Calculated properties

According to r2SCAN, hexagonal Tb(OH)₃ has a per-axis rms displacement of Tb atoms from equilibrium at 0 K of 0.032 Å, a per-axis rms displacement of O atoms from equilibrium at 0 K of 0.061 Å and a per-axis rms displacement of H atoms from equilibrium at 0 K of 0.153 Å.

According to r2SCAN, Sr₂Ga₂S₅ (space group Pbca, orthorhombic) has a per-axis rms displacement of Sr atoms from equilibrium at 0 K of 0.046 Å, a per-axis rms displacement of Ga atoms from equilibrium at 0 K of 0.044 Å and a per-axis rms displacement of S atoms from equilibrium at 0 K of 0.053 Å.

According to r2SCAN, Zr₃ZnN (space group Cmcm, orthorhombic) has a per-axis rms displacement of Zr atoms from equilibrium at 0 K of 0.035 Å, a per-axis rms displacement of Zn atoms from equilibrium at 0 K of 0.043 Å and a per-axis rms displacement of N atoms from equilibrium at 0 K of 0.053 Å.

According to r²SCAN+U+rVV10, CsNiI3 (space group P63/mmc) has a per-axis rms displacement of Cs atoms from equilibrium at 0 K of 0.055 Å, a per-axis rms displacement of Ni atoms from equilibrium at 0 K of 0.051 Å and a per-axis rms displacement of I atoms from equilibrium at 0 K of 0.047 Å.

At the r2SCAN level, Ag₂Ta₄O₁₁ (space group R3̄c, rhombohedral) shows a per-axis rms displacement of Ag atoms from equilibrium at 0 K of 0.051 Å, a per-axis rms displacement of Ta atoms from equilibrium at 0 K of 0.029 Å and a per-axis rms displacement of O atoms from equilibrium at 0 K of 0.057 Å.

According to r²SCAN+rVV10, SrLa₂Te₄ (space group I4̄2d, tetragonal) has a per-axis rms displacement of Sr atoms from equilibrium at 0 K of 0.046 Å, a per-axis rms displacement of La atoms from equilibrium at 0 K of 0.039 Å and a per-axis rms displacement of Te atoms from equilibrium at 0 K of 0.039 Å.

At the r2SCAN level, Ca2BiGaO6 (space group P21/c) shows a per-axis rms displacement of Ca atoms from equilibrium at 0 K of 0.048 Å, a per-axis rms displacement of Bi atoms from equilibrium at 0 K of 0.026 Å, a per-axis rms displacement of Ga atoms from equilibrium at 0 K of 0.036 Å and a per-axis rms displacement of O atoms from equilibrium at 0 K of 0.058 Å.

According to r2SCAN, LaAlGe (space group I4₁md, tetragonal) has a per-axis rms displacement of La atoms from equilibrium at 0 K of 0.034 Å, a per-axis rms displacement of Al atoms from equilibrium at 0 K of 0.055 Å and a per-axis rms displacement of Ge atoms from equilibrium at 0 K of 0.043 Å.

According to r2SCAN, Gd₃RuO₇ (space group Cmc2₁, orthorhombic) has a per-axis rms displacement of Gd atoms from equilibrium at 0 K of 0.032 Å, a per-axis rms displacement of Ru atoms from equilibrium at 0 K of 0.030 Å and a per-axis rms displacement of O atoms from equilibrium at 0 K of 0.058 Å.

According to r2SCAN, orthorhombic Gd₂TiO₅ has a per-axis rms displacement of Gd atoms from equilibrium at 0 K of 0.033 Å, a per-axis rms displacement of Ti atoms from equilibrium at 0 K of 0.039 Å and a per-axis rms displacement of O atoms from equilibrium at 0 K of 0.057 Å.

According to r²SCAN+rVV10, Eu4OCl6 (space group P63mc) has a per-axis rms displacement of Eu atoms from equilibrium at 0 K of 0.040 Å, a per-axis rms displacement of O atoms from equilibrium at 0 K of 0.058 Å and a per-axis rms displacement of Cl atoms from equilibrium at 0 K of 0.060 Å.

According to r2SCAN, BaCF (space group C2/m, monoclinic) has a per-axis rms displacement of Ba atoms from equilibrium at 0 K of 0.039 Å, a per-axis rms displacement of C atoms from equilibrium at 0 K of 0.078 Å and a per-axis rms displacement of F atoms from equilibrium at 0 K of 0.070 Å.

According to r²SCAN+U, YCoF₅ (space group C2/c, monoclinic) has a per-axis rms displacement of Y atoms from equilibrium at 0 K of 0.036 Å, a per-axis rms displacement of Co atoms from equilibrium at 0 K of 0.041 Å and a per-axis rms displacement of F atoms from equilibrium at 0 K of 0.070 Å.

At the r²SCAN+rVV10 level, ZnTe (space group P6₄22, hexagonal) shows a per-axis rms displacement of Zn atoms from equilibrium at 0 K of 0.052 Å and a per-axis rms displacement of Te atoms from equilibrium at 0 K of 0.039 Å.

At the r2SCAN level, CuAlSnS₄ (space group Imma, orthorhombic) shows a per-axis rms displacement of Cu atoms from equilibrium at 0 K of 0.050 Å, a per-axis rms displacement of Al atoms from equilibrium at 0 K of 0.053 Å, a per-axis rms displacement of Sn atoms from equilibrium at 0 K of 0.036 Å and a per-axis rms displacement of S atoms from equilibrium at 0 K of 0.048 Å.

According to r2SCAN, tetragonal BaO₂ (space group I4/mmm, tetragonal) has a per-axis rms displacement of Ba atoms from equilibrium at 0 K of 0.037 Å and a per-axis rms displacement of O atoms from equilibrium at 0 K of 0.069 Å.

According to r²SCAN+rVV10, Fr2Ag2ZrSe4 (space group C222) has a per-axis rms displacement of Fr atoms from equilibrium at 0 K of 0.044 Å, a per-axis rms displacement of Ag atoms from equilibrium at 0 K of 0.051 Å, a per-axis rms displacement of Zr atoms from equilibrium at 0 K of 0.038 Å and a per-axis rms displacement of Se atoms from equilibrium at 0 K of 0.047 Å.

According to r²SCAN+rVV10, ZrSnSeS3 (space group Pmn21) has a per-axis rms displacement of Zr atoms from equilibrium at 0 K of 0.047 Å, a per-axis rms displacement of Sn atoms from equilibrium at 0 K of 0.044 Å, a per-axis rms displacement of Se atoms from equilibrium at 0 K of 0.044 Å and a per-axis rms displacement of S atoms from equilibrium at 0 K of 0.053 Å.

According to r2SCAN, Na₃AuO₂ (space group P4₂/mnm, tetragonal) has a per-axis rms displacement of Na atoms from equilibrium at 0 K of 0.069 Å, a per-axis rms displacement of Au atoms from equilibrium at 0 K of 0.037 Å and a per-axis rms displacement of O atoms from equilibrium at 0 K of 0.061 Å.

According to r2SCAN, Nd₃WO₆(BO₃) (space group P6₃, hexagonal) has a per-axis rms displacement of Nd atoms from equilibrium at 0 K of 0.032 Å, a per-axis rms displacement of W atoms from equilibrium at 0 K of 0.027 Å, a per-axis rms displacement of B atoms from equilibrium at 0 K of 0.052 Å and a per-axis rms displacement of O atoms from equilibrium at 0 K of 0.057 Å.

At the r²SCAN+U level, Mn₃SiO₄F₂ (space group Pnma, orthorhombic) shows a per-axis rms displacement of Mn atoms from equilibrium at 0 K of 0.044 Å, a per-axis rms displacement of Si atoms from equilibrium at 0 K of 0.042 Å, a per-axis rms displacement of O atoms from equilibrium at 0 K of 0.057 Å and a per-axis rms displacement of F atoms from equilibrium at 0 K of 0.066 Å.

At the r²SCAN+rVV10 level, CsCuO (space group Cmcm) shows a per-axis rms displacement of Cs atoms from equilibrium at 0 K of 0.051 Å, a per-axis rms displacement of Cu atoms from equilibrium at 0 K of 0.051 Å and a per-axis rms displacement of O atoms from equilibrium at 0 K of 0.068 Å.

At the r2SCAN level, Sr₃AlN₃ (space group P6₃/m, hexagonal) shows a per-axis rms displacement of Sr atoms from equilibrium at 0 K of 0.041 Å, a per-axis rms displacement of Al atoms from equilibrium at 0 K of 0.047 Å and a per-axis rms displacement of N atoms from equilibrium at 0 K of 0.061 Å.

According to r²SCAN+rVV10, RbPrTe₄ (space group P4/nbm, tetragonal) has a per-axis rms displacement of Rb atoms from equilibrium at 0 K of 0.056 Å, a per-axis rms displacement of Pr atoms from equilibrium at 0 K of 0.038 Å and a per-axis rms displacement of Te atoms from equilibrium at 0 K of 0.043 Å.